First-principles data

Cr2Ti3CN4 in R3m; HSE06; largest on-site spin moment 2.543 μB
monoclinic Mg2S5SeZn4 in No. 8, In substituting for Zn (site 2 of 4), substitution level 1/12; PBEsol (remark: doubtful); largest on-site spin moment 0.052 μB
tetragonal Sc-Mn-Pt compound Sc2MnPt9 in No. 123; HSE06; largest on-site spin moment 4.351 μB
monoclinic Ba2HO6Os in No. 8; mTASK (remark: not the ground state); largest on-site spin moment 0.690 μB